Simulation summary

Formula	Space group	Case	Method	Remark	Result	observed
tetragonal Ga2Se3	I41md	+2.4% biaxial strain parallel to (001)	LDA	-	computed band gap 1.65 eV	unstrained Ga2Se3 (phase not stated): band gap = 2.0 eV
WTiSi3C5	P3m1	-0.8% uniaxial strain along [11-20]	r²SCAN	-	lattice constant a 3.133 Å; lattice constant c 13.47 Å; density 5.486 g/cm³	-
cubic MgY3C	Pm-3m	+3% strain along the [110] axis, no transverse cell relaxation	HSE	-	lowest optical phonon at the zone centre (negative if imaginary) 91.63 cm⁻¹	-
orthorhombic perovskite SrZrO3	Pnma	+2% biaxial strain parallel to (001)	HSE	-	computed smallest direct gap 5.177 eV	-
tetragonal ordered Mg0.5Hg0.5Te	P-4m2	-1% biaxial strain parallel to (001)	HSE	-	lowest optical phonon at the zone centre (negative if imaginary) 33.74 cm⁻¹	-
Ag2ZnSiSe2S2	C2	-	rev-vdW-DF2	-	computed band gap 1.00 eV	-
hexagonal LaIr3Cu2	P6/mmm	-	r²SCAN	-	density 13.99 g/cm³; mean distance to the nearest neighbour 2.635 Å; lattice constant a 5.337 Å; lattice constant c 4.054 Å; mean distance from the Ir site to its 8 nearest neighbours 2.607 Å	-
hexagonal BaAuSn	P63/mmc	-	r²SCAN	-	volume 32.2 Å³ per atom	-
rhombohedral ZnSiS3	R-3	-	GGA-PBEsol	-	computed band gap 1.63 eV	-
trigonal Pt7Ni2	P-31m	7.5 GPa	BEEF-vdW	-	density of states within about 0.2 eV of the Fermi level 1.546 states/eV per atom; spin polarisation near the Fermi level -45.84 %; largest spin moment on one atom 0.908 μB	-
monoclinic Li3CrMo2O6	C2/m	-	r²SCAN	not the ground state; doubtful	largest spin moment on one atom 2.294 μB	-
NaAsSe3	C2/m	-	SCAN	-	computed band gap 1.23 eV	-